Computed values

orthorhombic Cd5Cu (Cmmm) | PET-OMAD-S (machine-learned potential) (remark: without LO-TO splitting) | highest phonon wavenumber at q = 0 (without LO–TO splitting): 150 1/cm
tetragonal In7N2P5 (I-4m2) | PET-OMat-S (machine-learned potential) | lowest zone-center optical phonon frequency (negative if imaginary): 40.92 1/cm
InGa2BP4 (Imm2) | PBEsol | cell volume per atom: 19 Å^3/atom
tetragonal Hf4Pd (I4/mmm) | r2SCAN | cell volume per atom: 21 Å^3/atom
hexagonal Zr3Pd2NiAl3 (P-62m) | WC+SOC | density of states within about 0.2 eV of the Fermi energy: 0.478 states/eV per atom
tetragonal Ni3Mo2Al (P4/mmm) | MGGAC | density of states within about 0.2 eV of the Fermi energy: 0.815 states/eV per atom
orthorhombic La2AgAuSn4 (Amm2) | SG4 | density of states within about 0.2 eV of the Fermi energy: 0.430 states/eV per atom
zinc-blende HgTe, (110) plane strained biaxially by -2% | r²SCAN-L | ΔE vs. the undeformed cell: 5.135 meV per atom | mean biaxial stress (tension positive): -1.112 GPa
Mn6Te5S (R3) | LDA | maximum local spin moment: 4.234 Bohr magnetons
L10 MnAl | HSE06 | net magnetization: 1.8 μB per atom
hexagonal HgCoS2 (P6_3/mmc) | MS2 | computed Eg: 0.0 eV
tetragonal Sr2Ca2As2Se (I4/mmm), under 1 GPa pressure | HSE06 | computed lowest direct band-gap energy E_dir: 1.134 eV
tetragonal LaPt2Ni (P4/mmm) | LDA | density of states within about 0.2 eV of the Fermi energy: 0.723 states/eV per atom | average vF: 3.524 10⁵ m/s
monoclinic Cs2UO2Cl4 (C2/m), (001) plane strained biaxially by +2.25% | r²SCAN+D4 | computed lowest direct band-gap energy E_dir: 2.566 eV
cubic CdO (Fm-3m), (001) plane strained biaxially by -1% | r2SCAN | ΔE vs. the undeformed cell: 1.863 meV per atom | mean biaxial stress (tension positive): -2.355 GPa | density of states within about 0.2 eV of the Fermi energy: 0.039 states/eV per atom
trigonal RbCrS2O8 (P-3) | PBEsol+SOC | maximum local spin moment: 2.770 Bohr magnetons | maximum absolute site-resolved orbital moment m_orb: 0.040 Bohr magnetons
hexagonal Ga2AlN2Sb (P6_3mc), under 1 GPa pressure | HSE06+D3(BJ) (remark: doubtful) | density of states within about 0.4 eV of the Fermi energy: 0.135 states/eV per atom
rhombohedral Mg4ZnS5 (R3m) | HSE06 | computed lowest direct band-gap energy E_dir: 3.900 eV
CuPS3 (C2/m), C2/m order with 43% unlike pairs | r2SCAN (remark: doubtful: it includes the strain energy of another functional's geometry) | total energy with respect to the C2/m configuration with 57% unlike-atom pairs: 223 meV per atom
monoclinic WVTe4 (Cm) | HSE06 | density of states within about 0.2 eV of the Fermi energy: 0.310 states/eV per atom
triclinic C14H14N4O6 (P-1), [010] axis strained uniaxially by +1.2% | HSE06+D3 | first-shell O bond distance (max.): 1.267 Å | mean lateral strain ε_lat: -0.465 %
chalcopyrite CdGeAs2 (I-42d), (100) plane strained biaxially by -2.4% | B3LYP (remark: doubtful: the gap is so narrow that the bands may be crossed or inverted) | computed Eg: 0.1 eV; vs expt.: unstrained CdGeAs2 (I-42d): band gap = 0.53 eV (0 K)
rhombohedral Fe2AsI (R3m), under 1.5 GPa pressure | rev-vdW-DF2 | density of states within about 0.2 eV of the Fermi energy: 0.881 states/eV per atom | average vF: 1.590 10⁵ m/s | spin polarisation near the Fermi level: 52.98 % | maximum local spin moment: 2.013 Bohr magnetons
tetragonal Ru2Al3 (I4/mmm), under 2.5 GPa pressure | PBEsol | cell volume per atom: 13 Å^3/atom